First-principles data

crystal	symmetry	method	K_0 [GPa]
Ru₆AlSi₅	Immm, No. 71	DFT (r2SCAN)	272
Nb2PtZn	Pmmm	DFT (r2SCAN)	196